DFT results

crystal & space group & theory & result \\
\hline
TiPt$_{12}$In$_{3}$ & #123 & r²SCAN & modulus of rigidity (G) 77 GPa; modulus of elasticity 207 GPa \\
AlSiCN & #156 & RPA on RPBE's orbitals, for r2SCAN's lowest face & surface energy in the random phase approximation 2.72 J m-2 \\